Simulation summary

ZnInGaO₄ (No. 160), iron replacing indium, modeled as ordered, defect of charge +1 with 4 unpaired spins, ignoring phonon scattering by free carriers, mean over all directions / PBEsol (partly with r2SCAN force constants) + T-matrix and Boltzmann transport (remark: the same calculation in r2SCAN missed its lab check on dopants that give free carriers; the defect's scattering is probably a little low; leaves out scattering by the defect's spin or reorientation; the change in the bonds probably reaches beyond the atoms calculated; the real, disordered material conducts heat much less well) / defect density threshold for 10% suppression of κph at T = 300 K 2.7e+19 cm^-3 / defect density threshold for 50% suppression of κph at T = 300 K 5e+20 cm^-3